Calculated properties

formula & system & functional & remark & core-level Ti 2p3/2 binding energy (from the Fermi level, calibrated to one measured line) [eV] \\
\hline
(111) face of TiN with a full O adlayer, one-third H-capped, occupying the positions of the missing next N layer & surface Ti atom (bonded to 3 O, and to 3 O of the adsorbate; 0.9 Å above the adsorbate-free surface's top heavy atom) beside intact adsorbed O3, coverage 1.08 per nm² & r²SCAN ΔSCF on r²SCAN+rVV10 geometries & its lab check passed, but had no case like this; an idealized termination; its calibration, in a metal, may not carry over; at best metastable, as a reacted form is lower; a bond of the surface opens & 456.18 \\